formula & symmetry & system & functional & remark & result \\
\hline
SnGa2Cd3O8 & Cm & biaxially strained by +1.2% in the (001) plane & DFT-LDA & - & cell volume per atom 12.6 Å3/atom \\
BiSbTe3 & C2 & - & PET-MAD-S 1.6 (machine-learned potential) & doubtful: it relaxed to a cell whose proportions differ from the given one's by over 8% & lowest zone-center optical phonon frequency (negative if imaginary) 29.33 cm-1 \\
Mo3TaC4 & Pm-3m & keeping the TaV3C4 lattice & DFT (PBEsol) & - & G_Hill 249.1 GPa; isotropic Young's modulus in the Voigt–Reuss–Hill (VRH) scheme 645.0 GPa; C11 1118 GPa; C12 227.0 GPa; C44 165.3 GPa \\
TiHfO4 & Pmn21 & biaxially strained by +1.5% in the (001) plane & DFT (PBEsol) & - & longest Ti bond length in the first coordination shell 2.016 Å; out-of-plane strain normal to (001) -2.379 % \\